Computed values

Formula	System	Theory	Remark	¹¹⁵In quadrupolar coupling constant C_Q [MHz]	Asymmetry parameter η of the electric field gradient tensor
amorphous InGaZnO4	In atom (bonded to 6 O; 2.23 Å from the defect) at an O vacancy (charge +2; the missing O was bonded to 3 In and 1 Zn; nearest metals In at 2.2 Å, Zn at 2.3 Å, In at 2.4 Å, In at 2.6 Å and Ga at 3.1 Å)	r²SCAN	such values missed their lab check, which had only other elements; a learned potential made the glass	304	0.23